DFT results

With ωB97M-V//r2SCAN+rVV10, we obtain for an inhibitor layer of FC6H4NH2 (bound by FC6H4NH2 + OH* → C6H5NF* + H2O) on amorphous HfO2 with 6.7 OH per nm² (1.19 nm² cell) (remark: r2SCAN+rVV10 missed its lab check on layers' densities and losses; one patch of a glass that a learned potential made) a saturation coverage θ_sat (filled until no sites remain or further molecules gain over 0.5 eV less than the first) of 4.2 molecules per nm².
Calculations on the reaction LaCp3 → C15H14La* + H* (by C-H scission; LaCp3 = tris(cyclopentadienyl)lanthanum) at a full inhibitor layer of aniline (bound by aniline → C6H6N* + ½ H2; 2.7 per nm²), less one molecule per cell, on clean W(110) (1.48 nm² slab cell, gas phase at 10 Pa) with transition-state theory on rev-vdW-DF2//r2SCAN+rVV10 (remark: not checked against measurements; with estimated vibrations) yield an activation energy for reaction out of the adsorbed state from the Arrhenius equation at 250 °C of 0.46 eV, a log10 of the first-order rate constant for reaction of the adsorbed species, in s⁻¹, at 250 °C of 8.7, a log10 of the backward rate constant (s⁻¹) at 250 °C of 4.0 and a log10 of the reaction probability per impingement at T = 250 °C of 0.0.
Calculations on the reaction [C2H2N3]* + Mo(CO)6 → [C2H2N3]Mo(CO)5* + CO at a full inhibitor layer of 1,2,4-triazole (bound by triazole → C2H2N3* + ½ H2; 5.6 per nm²), less one molecule per cell, on TiN(100) (clean surface) (1.78 nm² slab cell, gas phase at 10 Pa) with transition-state theory on rev-vdW-DF2//r2SCAN+rVV10 (remark: not checked against measurements; from a constrained structure, not a true saddle; with estimated vibrations) yield an activation energy for reaction out of the adsorbed state from the Arrhenius equation at 250 °C of 1.33 eV, a log10 of the first-order rate constant for reaction of the adsorbed species, in s⁻¹, at 250 °C of -2.2, a log10 of the backward rate constant (s⁻¹) at 250 °C of 5.2 and a log10 of the reaction probability per impingement at T = 250 °C of -13.4.
With transition-state theory on optB88-vdW//r2SCAN+rVV10, we obtain for the reaction Ru(tmm)(CO)3 → Ru(tmm)(CO)2* + CO* (Ru(tmm)(CO)3 = tricarbonyl(trimethylenemethane)ruthenium) at a full inhibitor layer of aniline (bound by aniline → C6H6N* + ½ H2; 3.9 per nm²), less one molecule per cell, on clean Cu(100) (1.01 nm² slab cell, gas phase at 10 Pa) (remark: not checked against measurements; from a constrained structure, not a true saddle; the inhibitors move aside, over an unknown barrier; the product can fall back, so it assumes a further step that takes 1 s; the top may be a constrained point on the way into the layer; with estimated vibrations) a log10 of the net turnover frequency in s⁻¹ at 150 °C, neglecting competing reactions of -11.8, a log10 of the net turnover frequency in s⁻¹ at 250 °C, neglecting competing reactions of -12.1 and a log10 of the net turnover frequency in s⁻¹ at 350 °C, neglecting competing reactions of -12.2.
Calculations on RuO4 adsorbed on a full inhibitor layer of diethyl sulfide (bound by Et2S → C2H5S* + C2H5*; 2.5 per nm²), less one molecule per cell, on clean Ru(0001) (simulation cell cross-section 1.57 nm²) with optB88-vdW//r2SCAN+rVV10 (remark: not checked against measurements; a structure isn't fully relaxed) yield an adsorption energy for molecular (undissociated) adsorption, negative if favorable of -4.24 eV.
Calculations on (cyclopentadienyl)tris(dimethylamido)hafnium adsorbed on a full inhibitor layer of (dimethylamino)dimethyl(octyl)silane (bound by SiMe2(nOct)(NMe2) + H* → SiC10H23* + C2H7N; 2.8 per nm²), less one molecule per cell, on amorphous SiO₂ surface bearing 4.1 OH groups per nm² (simulation cell cross-section 1.45 nm²) with transition-state theory on ωB97M-V//r2SCAN+rVV10 (remark: not checked against measurements; a better pose may have been missed; one patch of a glass that a learned potential made; the reference layer relaxed to a lower form; the slab has a lower form; with estimated vibrations) yield an Arrhenius activation energy for molecular desorption (250 °C) of 0.88 eV, a log10 k_des (k_des in s⁻¹) for desorption of the intact molecule at 150 °C of 8.6, a log10 k_des (k_des in s⁻¹) for desorption of the intact molecule at 250 °C of 10.6 and a log10 k_des (k_des in s⁻¹) for desorption of the intact molecule at 350 °C of 12.0.